## zinc blende boron monophosphide (F-43m), Ta at an interstitial site (Ta_i), defect charge +1, concentration 1e20 cm⁻³, carrier-phonon scattering not included
r2SCAN + T-matrix and Boltzmann transport results
remark: this method missed its lab check on dopants that give free carriers
300 K lattice thermal conductivity with phonon MFPs boundary-limited to 20 nm: 19.9 W/m-K
300 K lattice thermal conductivity with phonon MFPs boundary-limited to 100 nm: 32.8 W/m-K
300 K lattice thermal conductivity with phonon MFPs boundary-limited to 1000 nm: 43.3 W/m-K

## dissociation of adsorbed H2 into 2 H adatoms on Rh(211) at a Cp coverage of 2.2 nm⁻², supercell area of 1.78 nm²
RPBE//rev-vdW-DF2 results
remark: the layer rearranges into a higher form than its reference, and a lower one may exist
reverse activation energy relative to the separately adsorbed products: 1.50 eV
ETS − E(gas-phase reactant): 0.88 eV

## gas-phase reaction Ta(CH3)3Cl2 + CH3SH → Ta(CH3S)(CH3)3Cl + HCl
r2SCAN-D4//ωB97X-D3(BJ) results
remark: the same calculation in ωB97M-V missed its lab check on transition metals' reaction enthalpies
heat of reaction ΔH at 298 K: 63.5 kJ mol⁻¹

## monoclinic zirconium(IV) oxide (P21/c), Ir at the Zr position (Ir_Zr), net spin moment: 0 μB for charge -1, 1 μB for charge -2
DFT (r2SCAN) results
remark: a lower electronic state was found; one charge is never the lowest (negative U); one vibration describes it poorly; such values missed their lab check
HR factor, q = -1, starting at the q = -2 geometry: 110
effective vibrational quantum ħΩ at charge -1 along the generalized coordinate Q between charge states -1 and -2: 25 meV
effective vibrational quantum ħΩ at charge -2 along the generalized coordinate Q between charge states -1 and -2: 17 meV

## Ir(Hf) Σ11 (113)/[1-10] symmetric tilt grain boundary, fcc Ir host with Hf at the boundary, one impurity atom per 0.86 nm²
DFT-PBEsol results
remark: the same calculation in r2SCAN missed its lab check
segregation energy at the most stable site, relative to a substitutional site in bulk Ir (negative = favorable segregation): -0.34 eV

## SiH3N(CH3)2 adsorbate on CoSi2(111) (Si termination) precovered with acetylacetonate at 3.4 nm⁻², 1.49 nm² cell, acac: acetylacetonate
optB88-vdW//rev-vdW-DF2 results
remark: the same calculation in rev-vdW-DF2 missed its lab check on clean surfaces; the surface itself rearranges; the layer rearranges into a lower form than its reference; an adsorbed state may be short-lived; it may split as it lands; the layer has a lower arrangement that the search missed; the clean surface's cell may differ in width; it binds differently on the clean surface
weakening of adsorption relative to the clean surface (positive if weaker): 0.58 eV

## H at an interstitial site in amorphous In-Sn oxide (In:Sn = 5:1 at. ratio), 155-atom supercell, sample 3
HISS + transition-state theory with r2SCAN prefactors results
remark: a learned potential made the glass; the activation energy is too high, to judge by measurements on In-Ga-Zn oxides
base-10 logarithm of the defect diffusivity in cm²/s at 100 °C in the +1 charge state: -20.4
base-10 logarithm of the defect diffusivity in cm²/s at 200 °C in the +1 charge state: -16.2
base-10 logarithm of the defect diffusivity in cm²/s at 300 °C in the +1 charge state: -13.4
base-10 logarithm of the defect diffusivity in cm²/s at 400 °C in the +1 charge state: -11.5

## reactant-side complex (gas-phase ligand exchange, Ta(CH3)3Cl2 + GeH4 → TaH(CH3)2Cl2 + GeH3CH3), in the singlet electronic state
ωB97X-D3(BJ) results
d(Ta–C) for the bond broken by the reaction: 2.14 Å
Mayer bond order of the reaction's scissile Ta–C bond: 1.11
d(Ge–H) for the bond broken by the reaction: 1.54 Å
Mayer bond order of the reaction's scissile Ge–H bond: 0.93
Ta–H distance (bond formed in the reaction): 3.26 Å
bond order (Mayer) of the Ta–H bond formed on going from reactants to products: 0.04